First-principles data

Task: estimate the DFT (r2SCAN) result for a neutral missing bismuth atom in In3BiTe4 [I4/mmm, #139] (periodic cell with 32 atoms).
Answer: D(E) averaged from about 0.4 eV below to about 0.4 eV above E_F 0.453 states/eV per atom

Task: estimate the r2SCAN+rVV10 result for a neutral Ga-on-Pt antisite in Rh6PtGa [C2/m] (32-atom cell, from the pure elements) (remark: doubtful: it includes the strain energy of another functional's geometry).
Answer: formation energy -1.39 eV

Q: What does DFT (PBEsol) give for the neutral rubidium self-interstitial in RbCuF3 [P4/mbm, #127] (30-atom supercell, referenced to the pure elements) (remark: doubtful: it relaxed to a cell whose proportions differ from the given one's by over 8%)?
A: The formation energy is 1.35 eV.

Q: What does DFT (PBEsol) give for a germanium substitutional on bismuth in Ba5Bi2P [P-1, #2] (1 out of 8)?
A: The D(E) averaged from about 0.4 eV below to about 0.4 eV above E_F is 0.570 states/eV per atom.

Task: estimate the DFT (PBEsol) result for the (110) surface plane of BaAu2Al3 [C2/m, #12] (12.5 Å thick film).
Answer: surface formation energy 1.02 J/m²

Task: estimate the DFT (r2SCAN) result for the (100) surface plane of CaMgZn2Al [I-4m2, #119] (12.6 Å thick film).
Answer: D(E) averaged from about 0.2 eV below to about 0.2 eV above E_F 0.566 states/eV per atom

Q: What does HISS give for the (001) surface plane of V10Mn [C2/m, #12] (9.7 Å thick film)?
A: The D(E) averaged from about 0.2 eV below to about 0.2 eV above E_F is 0.750 states/eV per atom.

Task: estimate the DFT (r2SCAN) result for La2YRh4Sb3 [P-4m2, #115].
Answer: D(E) averaged from about 0.4 eV below to about 0.4 eV above E_F 0.689 states/eV per atom